- rhombohedral Pb3AsO4Br3 (R3m, rhombohedral): a calculation of effective masses (r2SCAN on HSE06+D3's structure, without spin-orbit coupling) lowest hole effective mass in any crystal direction 1.55 mₑ, m_h* along the heaviest direction 7.51 mₑ, energy separation between the highest and second-highest valence bands at the VBM k-point 0.08 eV, minimum energy separation to the next conduction band for states near the CBM 0.00 eV, minimum splitting between the top two valence bands near the VBM 0.00 eV
- rhombohedral PbCdB2O6 (R-3, rhombohedral): a calculation of effective masses (r2SCAN on HSE06+D3's structure, without spin-orbit coupling) lowest hole effective mass in any crystal direction 1.32 mₑ, m_h* along the heaviest direction 2.73 mₑ, energy separation between the highest and second-highest valence bands at the VBM k-point 0.72 eV, minimum energy separation to the next conduction band for states near the CBM 3.91 eV, minimum splitting between the top two valence bands near the VBM 0.40 eV
- PbSb2O6 (P-31m): a calculation of effective masses (r2SCAN on HSE06+D3's structure, without spin-orbit coupling) lowest hole effective mass in any crystal direction 0.51 mₑ, m_h* along the heaviest direction 0.91 mₑ, energy separation between the highest and second-highest valence bands at the VBM k-point 1.69 eV, minimum energy separation to the next conduction band for states near the CBM 2.79 eV, minimum splitting between the top two valence bands near the VBM 1.51 eV